We ran PBE on monoclinic ordered In0.5Sc0.25Al0.25N [Cm] (+2% axial strain in the [100] direction) and found that its me* is 0.18 m_0.
We ran LDA on monoclinic ordered PbSe0.125Te0.875 [C2/m] (+1.6% axial strain in the [010] direction) and found that its me* is 0.12 m_0.
When rhombohedral Mg2Zn5STe6 [R3m] is calculated with PBE+D3, the me* is 0.15 m_0.
When trigonal ordered W0.5Mo0.5Se0.5Te1.5 [P3m1] ((0001) biaxial strain, ε = -0.5%) is calculated with LDA (remark: doubtful), the me* is 0.48 m_0.
We ran PBE on rhombohedral Li2MnV3O8 [R3m] (remark: doubtful: the gap is so narrow that the bands may be inverted) and found that its me* is 1.76 m_0.
We ran PBEsol on monoclinic HfSiO4 [P2/c] (P = 8 GPa) and found that its me* is 1.48 m_0.
When trigonal MgCdZnS3 [P3m1] is calculated with PBE+D3(BJ), the me* is 0.19 m_0.
We ran vdW-DF-cx on orthorhombic CuBiTeCl2 [Cmcm] and found that its me* is 0.32 m_0.
We ran GFN1-xTB (tight binding) on orthorhombic ordered W0.75Mo0.25Se2 [Imm2] (under biaxial strain of -2.25% in the (010) plane, other dimensions fixed) (remark: doubtful) and found that its me* is 0.53 m_0.
We ran PBEsol on cotunnite (PbCl2) [Pnma] (remark: doubtful) and found that its me* is 0.74 m_0.
We ran PBEsol on Al4SeS3 [Pm] and found that its me* is 0.96 m_0.
We ran PBE+D3(BJ) on monoclinic ordered W0.5Mo0.5S1.75Se0.25 [Pm] (-2% axial strain in the [010] direction) (remark: doubtful) and found that its me* is 0.57 m_0.
When tetragonal ordered Ba2Zr0.5Ti0.5SnO6 [I4/mmm] is calculated with PBEsol, the me* is 0.31 m_0.
When tetragonal ordered Hf0.75Zr0.25O2 [P-4m2] ((001) biaxial strain, ε = -3%) is calculated with mBJ, the me* is 2.01 m_0.
We ran PBEsol on Sr2ZrSnO6 [Pmm2] and found that its me* is 0.32 m_0.
When Ge2CO2 [I-4m2] is calculated with LDA, the me* is 0.26 m_0.
We ran PBE on tetragonal ZrO2 (+0.5% axial strain in the [001] direction) and found that its me* is 0.81 m_0.
We ran PBE+D3(BJ) on monoclinic ordered In0.4Ga0.2Al0.4P [Cm] (remark: doubtful) and found that its me* is 0.41 m_0.
We ran RPBE on Cs2PdBr4 [P4/mmm] and found that its me* is 1.46 m_0.
When tetragonal LaBiScAlO6 [P4/n] is calculated with PBEsol, the me* is 0.76 m_0.
When 21R-SiC [R3m] ((0001) biaxial strain, ε = -1%) is calculated with PBEsol, the me* is 0.50 m_0. Experiment gives unstrained SiC (α, wurtzite, P63mc) an electron mass of 0.6 m_e.
When monoclinic Mg3In2GeO8 [Cm] is calculated with LDA, the me* is 0.26 m_0.
We ran PBEsol on monoclinic Al2S3 [Cc] (in the Ga2S3 lattice) (remark: doubtful) and found that its me* is 0.30 m_0.
When orthorhombic TlGaSeTe [Fmmm] is calculated with PBEsol (remark: doubtful: the gap is so narrow that the bands may be inverted), the me* is 0.48 m_0.